Simulation summary

* O-vacancy defect in amorphous InGaZnO₄, model 2 (168 atoms/cell): HISS + transition-state theory with r²SCAN prefactors (remark: a learned potential made the glass; not checked against measurements) base-10 logarithm of the defect diffusivity in cm²/s at 100 °C in the +2 charge state -21.2, base-10 logarithm of the defect diffusivity in cm²/s at 200 °C in the +2 charge state -16.9, base-10 logarithm of the defect diffusivity in cm²/s at 300 °C in the +2 charge state -14.2, base-10 logarithm of the defect diffusivity in cm²/s at 400 °C in the +2 charge state -12.4